crystal	space group	system	functional	result
Ag₂GaAlO₄	P3̄m1	-	HSE06 hybrid DFT	calculated minimum direct band gap 3.84 eV; mass density 6.78 g cm⁻³; energy above the convex hull of competing phases 9 meV atom⁻¹
Sc₅Pd₃	P4/mmm	H interstitial	r2SCAN meta-GGA	binding energy E_b of one inserted H atom 1.06 eV; relaxation volume Ω_rel of an interstitial hydrogen atom 1.7 Å3; change in total magnetization of the cell upon insertion of one H atom -0.79 μ_B
InSbSe	Pm	-	r²SCAN+rVV10	mass density 5.48 g cm⁻³; energy above the convex hull of competing phases 17 meV atom⁻¹; cohesive energy 3.12 eV/atom
WRu₃Si₂	P4/mmm	(102) surface plane	r2SCAN meta-GGA	specific surface energy 2.59 J/m^2
Na₃CuO₂	P4₂/mnm	-	r2SCAN meta-GGA	net magnetic moment μ 0.00 μB/atom
ZrGeO4	I41/a	-	r2SCAN meta-GGA	depth of the electron polaron state below the conduction band minimum 1.51 eV; stabilization energy due to electron self-trapping 0.26 eV; Zr-centered electron polaron level depth 0.00 eV
Ba₂PtCu	R3m	(0001) surface plane	r²SCAN+rVV10	specific surface energy 0.26 J/m^2
Cu₅Si	P6̄2m	(0001) surface plane, slab: large	RPBE	DFT (RPBE) adsorption energy for H* -0.26 eV; ΔE_ads(CH₃) at the RPBE level 1.03 eV; RPBE adsorption energy of H relative to that of CH₃ -1.29 eV
Ta11Al4	P2/m	(101) surface	r2SCAN meta-GGA	specific surface energy 2.52 J/m^2
tetragonal Sr₂NiMoO₆	-	-	r²SCAN+U+rVV10, without spin-orbit coupling, over all directions	electron effective mass m* 3.01 m_0
Zn₄O(AsO₄)₂	P2₁/c	-	r2SCAN meta-GGA	G-modulus 40 GPa; Young's modulus E 107 GPa
Tl₂Hg₃Se₄	C2/c	-	r²SCAN+rVV10	net magnetic moment μ 0.00 μB/atom